Computed values

the transition state of the gas-phase protolysis Ti(OH)2F2 + H2O → Ti(OH)3F + HF, singlet path by ωB97X-D3(BJ) => Ti-F distance (breaking bond) 2.21 angstrom, Mayer bond order of the breaking Ti–F bond 0.39, H-O distance (breaking bond) 1.22 angstrom, Mayer bond order of the breaking H–O bond 0.44, interatomic distance R(Ti-O) of the incipient bond 1.97 angstrom, MBO(Ti···O) for the bond being formed 0.67
TiHF3···H2 precursor complex on the gas-phase protolysis pathway to TiH2F2 + HF, singlet by ωB97X-D3(BJ) => Ti–F distance (bond broken in the reaction) 1.75 angstrom, Mayer bond order of the Ti–F bond broken in the reaction 0.97, length of the H-H bond cleaved in the reaction 0.76 angstrom, Mayer bond order of the H-H bond cleaved in the reaction 0.96, r_Ti–H (bond formed during the reaction) 2.94 angstrom, Ti–H Mayer BO (bond made in the reaction) 0.04
gas-phase ligand-exchange intermediate (reactants TiF4 + TiCl4, products TiClF3 + TiCl3F), singlet, with both the old and the new bonds by ωB97X-D3(BJ) => r_Ti–F (bond formed during the reaction) 1.86 angstrom, Ti–F Mayer BO (bond made in the reaction) 0.58
bimolecular gas-phase exchange TiHF3 + AlH3 → TiH2F2 + AlH2F by ωB97X-D3(BJ) => length of the reacting Ti–F bond in the first reactant 1.75 angstrom, Mayer bond index for the Ti-F bond that reacts in the first reactant 0.98, q_Hirshfeld(Ti) in the first reactant 0.75 e, d(Al–H) of the reacting bond in the second reactant 1.59 angstrom, Mayer bond index for the Al-H bond that reacts in the second reactant 0.95, Hirshfeld (stockholder) charge of aluminum in the second reactant 0.49 e